non-crystalline In–Ga–Zn oxide with [In]:[Ga]:[Zn] = 1:3:6, Ga atom (neighbours O at 1.83, 1.83, 1.86 and 1.89 Å; nearest metal Zn at 2.74 Å; 4.77 Å from the defect) at an O vacancy (charge +1; the missing O was bonded to 2 Ga and 1 Zn; nearest metals Ga at 1.7 Å, Zn at 2.6 Å, Zn at 3.1 Å, Ga at 3.2 Å and Zn at 3.5 Å) by r2SCAN (remark: a learned potential made the glass; this form is never the stable one in HSE06) → local s spin magnetization inside the PAW sphere 0.005 electrons, p-orbital spin population in the atom's PAW sphere 0.003 electrons, on-site d spin population (PAW sphere) 0.001 electrons
gas-phase dissociative ionization e⁻ + Ru(CO)(CNMe) → Ru(CO)⁺ + CNMe + 2 e⁻, CNMe: methyl isocyanide by CCSD(T)//ωB97X-D3(BJ) (remark: not checked against measurements; some of this molecule's thresholds have a large triples correction; a ground state's spin is unsure) → thermochemical threshold Eth(0 K) 9.51 eV
reaction IrCp(CO)* → Ir(Cp)* + CO* on Ir(111) by r2SCAN+rVV10//rev-vdW-DF2 (remark: this method puts whole depositions too far uphill) → reaction energy at infinite separation of the adsorbed species -0.42 eV
clean (100) surface of TiN, Cl atom (in Cl3Si; bonded to Si) of reacted SiCl4 (split into Cl3Si (on Ti) and Cl (on Ti)), adsorption density 0.86 nm⁻² by r2SCAN ΔSCF on r2SCAN+rVV10 geometries (remark: not checked against measurements; other products may be lower) → initial-state part of BE(Cl 2p3/2) + Φ(adsorbate-free surface) − BE(2p3/2 of Si-bonded Cl in SiCl4 gas) -2.23 eV
gas-phase DEA reaction PH2(CF3) + e⁻ → PH(CF3)⁻ + H by B2GP-PLYP-D3(BJ)//ωB97X-D3(BJ) (remark: not checked against measurements) → thermochemical threshold Eth(0 K) 1.43 eV
gas-phase reaction MoOCl3 → MoCl3 + O by rev-vdW-DF2//PBE0-D3(BJ) (remark: not checked against measurements) → reaction enthalpy at 298 K 668.6 kJ/mol
D0a Ni3Mo, upper face (101), I along [010], single grain, diffuse surfaces (p = 0), lattice parameters with a less than b by r2SCAN + a Boltzmann size-effect model (remark: not checked against measurements; its bulk resistivity comes from a calculation that missed its lab check) → ρ(295 K) of a square wire, w = h = 5 nm 16.1 μΩ cm, ρ(295 K) of a square wire, w = h = 10 nm 13.0 μΩ cm, ρ(295 K) of a square wire, w = h = 20 nm 11.5 μΩ cm
HBr on clean MgO(100), adsorbed as the whole molecule, 0.71 per square nanometre by r2SCAN+rVV10 (remark: at best metastable, as a reacted form is lower in r2SCAN+rVV10) → deformation energy of the surface 0.00 eV, adsorbate deformation energy 0.00 eV, interaction energy between the deformed adsorbate and the deformed surface -0.28 eV, non-local van der Waals contribution to the adsorption energy -0.12 eV, zero-point energy change upon adsorption (ΔZPE) 0.04 eV, largest harmonic wavenumber of the adsorbed species 2518 cm⁻¹
adsorbed iodine atom on Si-terminated TiSi2(111) (C54 phase) in the presence of 17.6 preadsorbed Si atoms per nm², supercell area of 1.36 nm² by rev-vdW-DF2 (remark: the surface itself rearranges; the layer rearranges into a lower form than its reference; the layer has a lower arrangement that the search missed; the search may have missed a lower arrangement of the layer) → nearest surface Si distance from adsorbate I 2.50 angstrom
α-cristobalite SiO2(101) surface with 4.9 single silanol groups per nm², Si atom (in Cl2HOSi; bonded to O and 2 Cl, and to O of the surface) of the adsorbed product of the step O-SiCl3* + H2O → O-SiCl2(OH)* + HCl (earlier: SiCl4 binds at O-H and loses Cl as HCl), adsorption density 0.61 nm⁻² by HSE06 ΔSCF on r2SCAN+rVV10 geometries (remark: not checked against measurements; the product may have lower forms) → Si 2p3/2 core-level shift with respect to Si bound to 4 Cl atoms in gaseous SiCl4 -1.11 eV
Ta(NMe2)5 adsorbed on bare Si(100), with buckled dimers (p(2×2)), adsorbed as the whole molecule, 0.85 per square nanometre by r2SCAN+rVV10 (remark: partly dissociated, with a bond stretched by over 18%; at best metastable, as a reacted form is lower in r2SCAN+rVV10) → deformation energy of the surface 0.92 eV, adsorbate deformation energy 2.41 eV, interaction energy between the deformed adsorbate and the deformed surface -5.50 eV, non-local van der Waals contribution to the adsorption energy -0.96 eV
Si(001)–Si3N4 interface, N atom (bonded to 1 H at 1.02 Å and 3 Si at 1.79 to 1.88 Å; bonded to the added H; 2.0 Å into the amorphous Si3N4 from the interface) at interstitial H (charge +1; 1.5 Å into the amorphous Si3N4 from the interface) in a stack by PBEsol ΔSCF on HSE06 geometries (remark: atoms' shifts narrowly missed their lab check; one small model of the interface) → N 1s binding energy shift relative to the average inside the defect-free amorphous Si3N4 2.11 eV, initial-state component of the N 1s binding-energy shift, referenced to the average peak position inside the pristine a-Si3N4 1.90 eV, N 1s binding energy shift arising from final-state effects, relative to the average line inside the amorphous Si3N4 in the absence of the defect 0.21 eV